Simulation summary

[r2SCAN] O at the bcc Mo Σ3(110) twist grain boundary, one solute per 0.84 nm² of boundary area (remark: not checked against measurements): solute segregation energy at the fracture surface, lowest-energy site of both surfaces, relative to an interstitial site in bulk Mo (negative means attraction to the surface) = -4.10 eV